Calculated properties

orthorhombic KAuTe (Pmma) / HSE06 / calculated energy gap: 2.11 eV
trigonal LiYTe₂ (P3m1) / HSE06 / calculated energy gap: 2.09 eV
Cs2TaOI5 (I4mm) / r2SCAN+rVV10 / calculated energy gap: 1.20 eV
orthorhombic Cs₂WS₄ (Ama2) / r2SCAN+rVV10 / calculated energy gap: 2.55 eV
tetragonal GaNbO₄ (P-42₁m) / GW (G₀W₀@r2SCAN) / calculated energy gap: 3.64 eV
monoclinic ordered Ni₂Ge₀.₅Si₀.₅ (P2₁/m), no spin / r2SCAN / calculated energy gap: 0.00 eV
rhombohedral NaMg₂InSe₄ (R-3m) / HSE06 / calculated energy gap: 2.32 eV
orthorhombic YScIr₄B₄ (F222) / r2SCAN / calculated energy gap: 0.00 eV